ordered GaSe0.5S0.5, point defect S(Se)^× in a sheet, calculated in a cell of 36 atoms | DFT (LDA) (remark: doubtful) | EA: 4.01 eV
Li3LaCSe in P3m1, #156, (11-20) face, 8.1 Å thick layer | DFT (PBE) | EA: 2.10 eV
orthorhombic SiP in Cmc21, #36, free-standing 2D crystal, 1 monolayer | r2SCAN+D3(BJ) | EA: 3.88 eV
Bi6Te6Se2S, free-standing 2D crystal | DFT (LDA) | EA: 4.92 eV
ordered GeS0.25Se0.75, free-standing 2D crystal | revTPSS | EA: 3.26 eV
GaAlAsSb in Cm, #8, (010) face, 10.5 Å thick layer | DFT (PBE) | EA: 4.01 eV
InAlS3 in Cm, sheet, 3 layers | revPBE+D3 (remark: doubtful) | EA: 5.29 eV
SiSe2 in I-42d, (110) surface, 8.0 Å film | AM05 | EA: 4.25 eV
Ta2O5 in Pmmn, #59, (010) face, 19.5 Å thick layer | vdW-DF-C09 | EA: 4.60 eV; vs measured: Ta2O5 (phase not stated): electron affinity = 3.3 eV
HfSnO4 in I41md, #109, (110) face, 4.8 Å thick layer | DFT (PBEsol) | EA: 5.47 eV
3C-SiC in F-43m, (110) surface, 15.5 Å film, hydrogen-capped | PBE+D3 | EA: 3.36 eV
Al2S3 in R-3c, #167, (0001) face, 8.2 Å thick layer | PBE0@PBE | EA: 3.95 eV